Formula  Space group  System  Theory  Remark  Formation energy per atom [eV/atom]  expt.
Sb₃Al₂P₄As  R3m, no. 160  -  PBEsol  doubtful: it relaxed to a cell whose proportions differ from the given one's by over 8%  0.01  -
PdNi₂AgIn₂  Cmmm, no. 65  -  WC  doubtful: it includes the strain energy of another functional's geometry  -0.06  -
AgH₂PO₄  Fdd2, no. 43  -  mBEEF  doubtful: it includes the strain energy of another functional's geometry  -1.55  -
CuZnTe2  P3m1  -  HSE06  doubtful: it includes the strain energy of another functional's geometry  -0.29  -
SrAu₅  P6/mmm, no. 191  -  r2SCAN  -  -0.48  -
Mg₂Hg₂SSe₃  P3m1, no. 156  -  MS1  -  -0.78  -
AgCoI4  C2  -  PET-OMat-S (machine-learned potential)  -  -0.25  -
In₃AsSb₂  P3̄m1, no. 164  P3̄m1 chemical order, 17% hetero-pairs  MACE-MPA-0 (machine-learned potential)  -  -0.01  -
ScCu₂Zn  Fm3̄m, no. 225  -  PET-MAD-S 1.6 (machine-learned potential)  -  -0.28  -
Co₂V₂Se₃S₃  Pm, no. 6  -  PBEsol  -  -0.69  -
VSiO₂  R3̄m, no. 166  -  r2SCAN  -  -1.82  -
ZnGe2O5  C2/c  -  PBEsol  -  -1.63  -
CdGeP₂  Cm, no. 8  -  RPA@r2SCAN  doubtful: it includes the strain energy of another functional's geometry  0.05  CdGeP2 (I-42d): formation enthalpy -97.2 kJ/mol, or -0.252 eV/atom
RbNaZnTe₂  C2/c, no. 15  -  mBEEF  doubtful: it includes the strain energy of another functional's geometry  -0.92  -
Zr₂Sn  P6₃/mmc, no. 194  -  SevenNet-0 (machine-learned potential)  -  -0.46  -
ScHf₂N₃  P3̄m1, no. 164  -  r2SCAN  -  -2.04  -